Calculated properties

* pair of neutral Cs and W atoms in vacuum, lowest-lying state found, measured from the free-atom dissociation limit: scalar-relativistic Hartree-Fock (remark: not checked against measurements) interaction energy (0.9 Å apart) 515.6 eV, interaction energy (1 Å apart) 334.1 eV, interaction energy (1.1 Å apart) 220.6 eV
* pair of neutral Cl and Mn atoms in vacuum, lowest-lying state found, measured from the free-atom dissociation limit: scalar-relativistic ωB97M-V (remark: not checked against measurements) interaction energy (0.2 Å apart) 8144.9 eV, interaction energy (0.25 Å apart) 5158.7 eV, interaction energy (0.3 Å apart) 3377.4 eV, interaction energy (0.35 Å apart) 2298.0 eV, interaction energy (0.4 Å apart) 1607.6 eV, interaction energy (0.45 Å apart) 1152.9 eV
* pair of neutral Zn and Lu atoms in vacuum, lowest-lying state found, measured from the free-atom dissociation limit: scalar-relativistic MP2 (remark: not checked against measurements; less sure, as one determinant describes the pair poorly) interaction energy (2 Å apart) 3.085 eV
* pair of neutral Na and Sr atoms in vacuum, lowest-lying state found, measured from the free-atom dissociation limit: scalar-relativistic Hartree-Fock (remark: not checked against measurements) interaction energy (0.5 Å apart) 887.5 eV, interaction energy (0.6 Å apart) 515.2 eV, interaction energy (0.7 Å apart) 302.7 eV, interaction energy (0.8 Å apart) 187.7 eV, interaction energy (0.9 Å apart) 123.7 eV, interaction energy (1 Å apart) 85.79 eV